Simulation summary

When Mo₄SSe₇ (No. 6) (-2.4% uniaxial strain along [100]) is calculated with rVV10 (remark: doubtful), the CBM effective mass is 0.48 m_0. We ran PET-MAD-S 1.6 (machine-learned potential) on NaInF₄ (No. 166) and found that its c44 is 35.57 GPa, its ν_VRH is 0.318, its longitudinal wave velocity of the polycrystalline aggregate is 4.798 km s⁻¹, its polycrystalline shear wave velocity is 2.477 km s⁻¹ and its Debye temperature (elastic) is 354.0 K.